[r2SCAN] TaSi2 (tantalum disilicide) [#180], S trapped at a vacancy of Ta, S next to 5 Si and 1 Ta: vibrational energy ħω of S in the fixed host (lowest of three modes) = 28 meV, vibrational energy ħω of S in the fixed host (middle of three modes) = 33 meV, vibrational energy ħω of S in the fixed host (highest of three modes) = 44 meV
[r2SCAN] TiSi (titanium monosilicide) [#62], S_i migration, at the highest saddle for diffusion along [010], S next to 2 Si and 3 Ti: vibrational energy ħω of S in the fixed host (lower of two modes across the path) = 41 meV, vibrational energy ħω of S in the fixed host (higher of two modes across the path) = 70 meV